First-principles data

## one germanium atom incorporated on the nickel sublattice of NiAl at 4.2 Å below the Al/Ni-terminated (110) face
RPBE on rescaled rev-vdW-DF2 geometries results
remark: the same calculation in rev-vdW-DF2 missed its lab check on pure metals
incorporation energy of Ge in place of Ni with respect to crystalline Ge and ferromagnetic crystalline Ni: 2.40 eV

## β-Si3N4, rhenium substitutional on silicon (ReSi), total magnetic moment 1 μB for q = +2 and 2 μB for q = +1
DD-r²SCAN + one-dimensional multiphonon theory with HSE06 coupling results
remark: other routes probably dominate; such values missed their lab check badly, and real capture can be far faster
hole capture cross section by direct multiphonon emission at 300 K for the defect in charge state +1: 2.2e-21 cm²

## SiN:H (amorphous, H content 20 at.%, model Si44N62H26), reaction Si-H + NH3 → Si-NH2 + H2 of one molecule with one Si-H bond, for one representative 1.48 Å bond, attacked Si with Si–H 1.48 Å and Si–N 1.71, 1.75 and 1.75 Å, leaving H bonded to 1 Si
rev-vdW-DF2 on r²SCAN+rVV10 geometries results
remark: the same calculation in r2SCAN+rVV10 missed its lab check on reaction energies; the glass is a bond-switching model
energy of reaction (referenced to the free gas and pristine glass, with the byproduct desorbed to the gas phase, negative when favorable): -0.30 eV

## polar orthorhombic (Pca21) HfO2 with Sr on 3.12% of the cation sites and compensating vacancies on 1.56% of the O sites, (111) film at +3% biaxial strain, one quasi-random Hf31SrO63 cell
r²SCAN+rVV10 results
average Born effective charge of Sr: 2.62 e
average Born effective charge of Hf: 5.17 e
average Born effective charge of O: -2.58 e

## gaseous SiH2(tBu), name: (tert-butyl)dihydridosilicon
binary-encounter-Bethe (BEB) theory on Hartree-Fock orbitals with an ωB97M-V threshold results
remark: not checked against measurements
Maxwell-averaged electron ionisation rate coefficient ⟨σv⟩ at Te = 2 eV: 5.4e-16 m³/s
Maxwell-averaged electron ionisation rate coefficient ⟨σv⟩ at Te = 3 eV: 3.5e-15 m³/s
Maxwell-averaged electron ionisation rate coefficient ⟨σv⟩ at Te = 5 eV: 2.1e-14 m³/s
Maxwell-averaged electron ionisation rate coefficient ⟨σv⟩ at Te = 10 eV: 1e-13 m³/s

## Si, rhenium at a substitutional site (ReSi), charge 0, spin 1/2, about D2d symmetry, nucleus: Si with 4 Si at 2.35 to 2.37 Å, 3.86 Å from the atom with the most spin, mean of 4 alike
PBEsol on HSE06 geometries results
remark: another electronic state than HSE06's; not a gapped ground state in this method; the isotropic part lacks core polarization
Si-29 contact hyperfine constant: -0.46 MHz
anisotropic ²⁹Si hyperfine constant b (A∥ = a + 2b): 0.17 MHz

## amorphous Ga-Zn oxide (Ga:Zn = 1:5), O atom (bonded to 5 Zn at 2.02 to 2.30 Å), defect-free, quenched sample 1
LAK on r²SCAN geometries results
remark: such values missed their lab check; a learned potential made the glass
¹⁷O quadrupolar coupling constant C_Q: -1.62 MHz

## vacant O site in amorphous In–Ga oxide (In:Ga = 1:5), Δμ = 0 relative to ½O2, EF = CBM, sample 3 with 180 atoms
HSE06 (relaxed in HSE06) results
remark: a learned potential made the glass; not checked against measurements; corrected for the glass's own relaxation
formation plus migration energy for long-range diffusion, from the lowest-energy site, charge state +2: 4.49 eV

## (0001) surface of AlN, three quarters of its topmost aluminum atoms capped by NH2 and the remainder by NH3, following adsorption of 6.0 HF per square nanometer, A = 1.00 nm² per surface cell
r²SCAN+rVV10 results
remark: the polar slab has an unscreened field
mean net atomic charge (Bader) of added H with 1 N neighbors: 0.42 e
mean H-N bond length for added hydrogen bonded to 1 N: 1.026 Å

## amorphous InGaZnO_x (In/Ga/Zn molar ratio 1/1/4), Ga atom (bonded to 4 O; 3.88 Å from the defect) at interstitial H (charge -1; as a hydroxyl; nearest metals Zn at 2.4 Å, Zn at 2.4 Å, Ga at 3.1 Å, In at 3.4 Å and Ga at 3.4 Å)
DFT-r2SCAN results
remark: not checked against measurements; a learned potential made the glass; metals trap two of the electrons, and in HSE06 such forms are almost never as stable as charge +1; without the cell's charged background, about 0.2 eV higher per unit of positive charge; with the core hole its sign may differ
Ga 1s XPS binding energy shift (initial-state approximation) referenced to the mean of all Ga sites in the defect-free film: -0.13 eV
Ga 1s binding energy shift in the initial-state approximation, relative to the same atom without the defect: 0.10 eV

## RuCp2 adsorbed on Ru(10-15)
optB88-vdW//rev-vdW-DF2 results
remark: the same calculation in rev-vdW-DF2 missed its lab check; some starts fell apart, so it may be short-lived
chemisorption or physisorption energy (negative if bound): -3.31 eV
formation energy relative to Ru(s), CH4(g) and H2(g): 8.67 eV

## Pt3NaO4 (space group No. 223), r2SCAN-relaxed structure
HSE06 + Boltzmann transport with a constant mean free path results
remark: not checked against measurements
relative resistivity change in a transverse magnetic field (orbital effect, averaged over three axes, B times mean free path of 100 T nm): 1.3 %
relative resistivity change in a transverse magnetic field (orbital effect, averaged over three axes, B times mean free path of 1000 T nm): 33 %
orbital Δρ∥/ρ0 averaged over three axes at Bℓ = 100 T·nm: 0.16 %
orbital Δρ∥/ρ0 averaged over three axes at Bℓ = 1000 T·nm: 1.9 %